DFT results

According to DFT-r2SCAN, amorphous indium gallium oxide (In:Ga = 2:1 in atomic ratio) with interstitial oxygen (site average) (remark: a learned potential made the glass; not checked against measurements, and a related check on crystals missed) has a (0/2-) level relative to the valence band maximum of 0.79 eV.